When the reaction N-H* + SnMe4 → N-SnMe3* + CH4 (first ligand exchange) on β-Si3N4(0001) surface with 6.0 NH2/nm² and 6.0 NH/nm² (lateral cell size 1.50 nm²) is calculated with HSE06-D3(BJ)//r²SCAN+rVV10, the energy of the slab's lowest unoccupied state relative to the vacuum level after reaction and removal of any gas-phase product is -0.85 eV. We ran HSE06 on a missing Si atom near the interface of SiO2 with Si(001) (model 3) (7.6 Å deep on the Si side of interface 1, 4 Si bonds at the site) (remark: one site in one model; shallow levels aren't counted) and found that its charge state of lowest formation energy with EF at the silicon valence band edge is 1 e and its stable defect charge at the n-type limit of the Si gap (EF = E_CBM) is -2 e. We ran r²SCAN on r²SCAN+rVV10 geometries on a surface O atom (bonded to Si, and to Zr of the adsorbate; 0.4 Å below the adsorbate-free surface's top heavy atom) beside the adsorbed product of the step O-Zr(NMe2)3* + O → O-Zr(NMe2)2(NMeCH2)* + OH (earlier: Zr(NMe2)4 binds at O-H and loses NMe2 as HNMe2) on α-cristobalite SiO2(101) surface with 4.9 single silanol groups per nm² (areal coverage of 0.61 per square nanometer) (remark: the product may have lower forms) and found that its Bader charge on O in the ground state is -1.50 e and its O Bader charge (core-hole state, incl. hole charge) is -0.85 e. We ran r²SCAN ΔSCF on r²SCAN+rVV10 geometries on an O atom (bonded to Mo; accepting an H bond from N; one of 2 alike) of intact adsorbed MoO2Cl2 on AlN(10-10), with one NH2 on each top Al and one H on each top N (coverage 1.08 per nm²) (remark: not checked against measurements; less sure, as electrons probably drifted into a level that the hole pulls down) and found that its chemical shift ΔEb of the oxygen 1s binding energy relative to oxygen bonded to molybdenum in MoO2Cl2 vapour is -3.66 eV and its electronic relaxation part of the oxygen 1s XPS shift, referenced to O attached to Mo in MoO2Cl2 vapour is -1.40 eV. We ran ωB97M-V/SMD//B3LYP-D4 on Si–H bond cleavage in SiH(OH)2-H by HF in aqueous solution (3 extra explicit H2O, [etchant] = 1 M, associative pathway) (remark: this method missed its lab check) and found that its Gibbs free energy of the reactant complex relative to the separated reactants at 25 °C is 19.0 kJ/mol, its ΔG‡(TS1) relative to separated reactants (Si–F formation + 2 H transfers, 25 °C) is 52.1 kJ/mol, its ΔG(INT) vs. separated reactants (adduct, 25 °C) is 44.5 kJ/mol, its Gibbs energy change from the separated reactants to transition state 2 (Si–H bond scission accompanied by hydrogen transfer) at 25 °C is 67.1 kJ/mol and its G(product complex) − G(separated reactants) at 25 °C is -95.3 kJ/mol. When the band of the torsion of OH bonded to Hf (one mode per cell) at the reacting site before the step O-H* + Ru(EtCp)(dmpd) → O-Ru(EtCp)* + Hdmpd (dmpd = 2,4-dimethylpentadienyl) on hydroxylated m-HfO2(-111) with 2.3 terminal and 2.3 bridging OH groups per nm² (A_cell = 1.3 nm²) is calculated with r²SCAN+rVV10 (remark: such values missed their lab check in r2SCAN+rVV10), the harmonic vibrational wavenumber ν̃ is 534 cm⁻¹ and the harmonic frequency with H replaced by D is 403 cm⁻¹. When a substitutional Cl impurity at the O site paired with a substitutional Si impurity at the Al site (ClO–SiAl) in corundum (Al2O3) (most stable geometry for each charge state) is calculated with DD-r²SCAN (remark: not checked against measurements), the acceptor ionization energy (0/-) is 8.46 eV, the pressure coefficient of the (0/-1) charge transition level with respect to the valence band edge is 22 meV/GPa and the pressure coefficient of EC − ε(0/-1) is 29 meV/GPa. We ran PBE0-D3(BJ) on r²SCAN+rVV10 geometries on one NH3 molecule in amorphous TiSi2O6 (at one cell's lowest site, centred 2.28 Å from the nearest atom of the undisturbed glass, closest contact N to Si 1.95 Å) (remark: not checked against measurements; a learned potential made the glass) and found that its incorporation energy E_inc (free-gas reference, negative means bound) is -1.05 eV. When an O atom (bonded to 4 In; 3.81 Å from the defect) at an O vacancy holding one H (charge -1; as H on metal; the missing O was bonded to 2 In and 1 Ga; nearest metals Ga at 1.6 Å, In at 1.9 Å, In at 2.4 Å, In at 3.1 Å and Ga at 3.1 Å) in amorphous In-Ga oxide (In:Ga = 2:1) is calculated with LAK on r²SCAN geometries (remark: such values missed their lab check; a learned potential made the glass; metals trap two of the electrons, and in HSE06 such forms are almost never as stable as charge +1), the C_Q (e²qQ/h) of ¹⁷O is 1.62 MHz. We ran r2SCAN on zincblende Al0.67Sc0.33N containing substitutional Zn (4.17 at.%, cation basis) and O (4.17 at.%, anion basis) (unstressed, disorder represented by a single Al30Sc16Zn2N46O2 quasirandom cell) (remark: not checked against measurements) and found that its relative energy with respect to the wurtzite phase is 102.8 meV per formula unit. We ran transition-state theory on RPBE with PBEsol's prefactor on an isolated Mg adatom at the B-type step (triangular microfacet) on Ru(0001) (remark: the same calculation in r2SCAN+rVV10 missed its lab check on barriers) and found that its hop frequency per pathway along the bottom of the step at 25 °C is 1.1e+08 s⁻¹, its hop frequency per pathway along the bottom of the step at 100 °C is 8.5e+08 s⁻¹, its hop frequency per pathway along the bottom of the step at 250 °C is 8.7e+09 s⁻¹ and its hop frequency per pathway along the bottom of the step at 400 °C is 3.1e+10 s⁻¹. When monoclinic ZrO2 (P21/c) alloyed with Sr and Ta at 3.12% and 6.25% of the metal sites, respectively (unstressed, disorder represented by a single Zr29Ta2SrO64 quasirandom cell) is calculated with PBEsol (remark: not checked against measurements), the energy relative to the polar orthorhombic Pca2_1 phase is -47.0 meV per formula unit. When a substitutional B impurity at the La site (BLa) in A-type La2O3 is calculated with r²SCAN with HSE06 band edges (remark: r2SCAN misplaces the host's 4f levels; the carriers may be the host's own; a charge may not be stable; the host's gap may be too narrow; the carriers probably lie mostly on the host's atoms), the E(3+/2+) - E_VBM is 0.73 eV, the E_CBM - E(3+/2+) is 4.55 eV, the E(2+/0) - E_VBM is 1.20 eV and the E_CBM - E(2+/0) is 4.08 eV. When an O atom (bonded to 1 In and 3 Zn; 3.77 Å from the defect) at an O vacancy with one H 2.6 Å away (charge -1; as H on metal; the missing O was bonded to 2 In and 2 Zn; the metals nearest to the vacant site are In at 1.6 Å, In at 1.9 Å, Zn at 2.6 Å, Zn at 2.7 Å and Zn at 2.9 Å) in a-InGaZnO (In:Ga:Zn = 5:1:6) is calculated with r2SCAN (remark: such values missed their lab check; a learned potential made the glass; it may ionize in a larger cell; metals trap two of the electrons, and in HSE06 such forms are almost never as stable as charge +1), the C_Q (e²qQ/h) of ¹⁷O is -3.40 MHz and the η (EFG) is 0.49. When B diffusion along the Σ5 twist grain boundary on the (001) plane of fcc Ir is calculated with RPBE (remark: the same calculation in r2SCAN missed its lab check), the activation energy Q for diffusion parallel to [-130], incl. any defect formation is 1.65 eV. We ran PBEsol (partly with r²SCAN force constants) + T-matrix and Boltzmann transport on a substitutional K impurity at the In site (KIn) in GaInZnO4 (R3m) (ordered host, defect charge -2, defect density 1E20/cm³, carrier scattering of phonons omitted, direction-averaged) (remark: the same calculation in r2SCAN missed its lab check on dopants that give free carriers; the defect's scattering is probably a little low; the real, disordered material conducts heat much less well) and found that its κ_lat(200 K) is 31.7 W m⁻¹ K⁻¹, its κ_lat(400 K) is 14.3 W m⁻¹ K⁻¹ and its κ_lat(600 K) is 9.29 W m⁻¹ K⁻¹. We ran PBEsol ΔSCF on r²SCAN+rVV10 geometries on a Ti atom (in I3Ti; bonded to 3 I, and to 4 Mo of the surface) of reacted TiI4 (split into I3Ti (on Mo) and I (on Mo)) on uncovered (110) face of molybdenum (areal coverage of 0.89 per square nanometer) (remark: its lab check passed, but had no case like this; its calibration, in a metal, may not carry over; other products may be lower; less sure for a transition metal in a compound) and found that its BE(Ti 2p3/2) relative to the Fermi edge with single-line experimental calibration is 453.74 eV. When Nb_Al at the Σ3 (111)[1-10] STGB in CsCl-type RhAl (0.61 nm² per solute atom) is calculated with PBEsol (remark: not checked against measurements), the energy change on moving the solute from a substitutional site in bulk RhAl to the most stable segregation site is -0.39 eV. When the reaction Ga(C2H5)3* → Ga vacancy + Ga(C2H5)3(g) at a top Ga atom (originally bonded to 6 F) on GaF3(01-12) (6-fold coordinated site) (A = 2.01 nm² per surface cell) is calculated with RPBE//r²SCAN+rVV10 (remark: not checked against measurements; a state may be metastable), the etch product desorption energy is 1.21 eV. When an O atom (bonded to 4 In; 3.61 Å from the defect) at interstitial H (charge +1; as a hydroxyl; nearest metals In at 2.4 Å, In at 2.4 Å, In at 2.5 Å, In at 2.7 Å and In at 3.5 Å) in amorphous In2O3 is calculated with r2SCAN (remark: not checked against measurements; a learned potential made the glass; the structure isn't a minimum in HSE06; without the cell's charged background, about 0.2 eV higher per unit of positive charge; with the core hole its sign may differ), the ΔEB(O 1s, initial state) with respect to the pristine-film O average is 0.14 eV and the initial-state O 1s core-level binding energy shift relative to the same atom in the defect-free structure is 0.17 eV. We ran RPBE on a Si dangling bond (backed by three O) near the interface of SiO2 on Si0.75Ge0.25(001) strained to Si (3.6 Å into the amorphous SiO2 from interface 2, total charge 0, reaction: Si• + H2S → Si-SH + H) (remark: one path at one site in one model; no saddle lies above both ends; not checked against measurements) and found that its forward activation energy is 0.27 eV and its Ea,rev is 0.00 eV. We ran r2SCAN on a substitutional Mn impurity at the Ga site paired with a substitutional S impurity at the N site (MnGa–SN) in GaN (total magnetization (μB): 3 for q = +2, 4 for q = +1) (remark: the pair isn't bound at some charges; such barriers missed their lab check, and real ones can be far lower) and found that its non-radiative electron-capture barrier by Marcus theory, starting from charge state +2 is 1.24 eV, its classical barrier for hole capture at charge state +1 (configuration-coordinate diagram) is 0.03 eV and its Marcus barrier height for hole trapping at the defect with charge +1 is 0.03 eV. When an Y adatom on Pd(111) is calculated with PBEsol (remark: the same calculation in r2SCAN+rVV10 missed its lab check on metal adatoms), the adatom binding energy relative to the free atom (negative = bound) is -7.171 eV. We ran RPBE on r²SCAN geometries on interstitial vanadium diffusion in NbSi2 (P6_222) (remark: not checked against measurements) and found that its 3D migration barrier is 1.06 eV and its transition-state solution energy of V, highest saddle, vs. elemental bulk V is 4.31 eV. When the band of the symmetric Ge-H stretch of GeH3 bonded to Ge (2 modes per cell) at the reacting site after the step Ge2H6(g) → GeH3* + GeH3* (at the two atoms of one dimer (bare Ge and bare Ge)) on otherwise H-passivated Ge(001)-(2×1) surface (A_cell = 2.6 nm²) is calculated with rev-vdW-DF2 (remark: the product may have lower forms), the ⟨d⟩ of the stretching bonds is 1.542 angstrom. We ran HSE06 on r²SCAN+rVV10 geometries on Ce substituting for Zr at the 180° domain wall on (010) in ferroelectric orthorhombic (Pca2_1) ZrO2 (DW type: locally Pbca with tetragonal pattern inverted and no polar-layer offset, charge: 0, defect position in nonpolar parent cell: (0, 0, 0), DW area per defect: 54 Å², DW motion: O through the cation plane) (remark: not checked against measurements) and found that its barrier to the wall stepping through the defect in the more favourable direction is 0.847 eV, its migration barrier for the domain-wall step through the defect, harder direction is 0.883 eV, its overall activation energy for the domain wall to cross the defect, easier direction is 0.870 eV, its overall energy barrier for the domain wall to pass the defect, harder direction is 0.883 eV and its energy barrier for moving the defect-free domain wall over the same wall area is 0.768 eV. When a single Ti atom adsorbed at an A-type, square-microfaceted step of Co(0001) is calculated with transition-state theory on r²SCAN+rVV10 with RPBE's prefactor (remark: this method missed its lab check on barriers), the hop frequency per pathway along the bottom of the step at 25 °C is 3e+10 s⁻¹ and the hop frequency per pathway along the bottom of the step at 100 °C is 7.1e+10 s⁻¹. When an ordered monolayer of C6H6O (R-OH → RO* + ½ H2, R = phenyl) on clean Ta(110) single-crystal surface (areal density 5.21 nm⁻², 2-molecule supercell) is calculated with rev-vdW-DF2 (remark: this kind of calculation missed its lab check), the monolayer thickness (top atom of the uncoated surface to top atom of the molecules, excluding H) is 5.5 angstrom. When the elementary step SiH3Cl* → SiH3* + Cl* on the F-precovered (10.1 per nm²) Si-terminated RhSi(011) surface of MnP type, axes b < a < c (lateral cell area: 1.58 nm²) is calculated with r²SCAN+rVV10//rev-vdW-DF2 (remark: the same calculation in rev-vdW-DF2 missed its lab check on clean surfaces' barriers; the layer has a lower arrangement that the search missed; the barrier may be too high, as the path starts above the reactants' lowest state; the surface itself rearranges; counts from the reactant's rearranged layer; the top may be too high, as its layer is in a higher form than the reactant's; may include a further rebuilding of the surface; a lower path, on which other bonds change too, may exist; DFT didn't follow the whole path; it binds differently on the clean surface; the clean surface's value is doubtful), the ΔEa,app (covered − clean), with gas-phase reference states is 3.50 eV. We ran harmonic transition-state theory on optB88-vdW//rev-vdW-DF2 on WF6* → WF5* + F* on the Si-terminated tetragonal WSi2(112) surface with 3.2 N(CH3)2/nm² preadsorbed (lateral cell area: 1.24 nm²) (remark: the same calculation in rev-vdW-DF2 missed its lab check on clean surfaces' barriers; any barrier to entering the layer is left out; may be too fast, as any rise to the separated fragments isn't counted) and found that its decadic logarithm of the reactive sticking coefficient at 300 °C in the absence of blocking by the layer is 0.0. We ran r2SCAN on Be on Ga's site next to a vacancy of O in β-Ga2O3 (C2/m) (on the Ga site with 6 O neighbours at a mean 2.00 Å and the O site with 3 Ga neighbours at a mean 1.87 Å, net spin 1 μB at charge 0 and 0 μB at charge -1, in a metastable form at charge 0) (remark: one charge is never the lowest (negative U); this method missed its lab check) and found that its acceptor ionization energy (0/-) is 1.51 eV and its E_CBM - E(0/-) is 1.52 eV. We ran r2SCAN on an O vacancy near the interface of monoclinic HfO2(001) on amorphous SiO2 (0.5 Å into the monoclinic HfO2 from interface 2, total charge +2, reaction: H in the O vacancy + H on a nearby anion → the vacancy + H2) (remark: one path at one site in one model; an end point may not be fully relaxed; more than one step, with one saddle converged; the path dips below its start; not checked against measurements) and found that its forward activation energy is 0.36 eV.